## ordered Cs0.5Rb0.5Sb2S4 [P1]
DFT-LDA results
remark: doubtful: it includes the strain energy of another functional's geometry
energy relative to the composition-weighted average of CsSb2S4 and RbSb2S4 in their P-1 forms: 1.608 meV/atom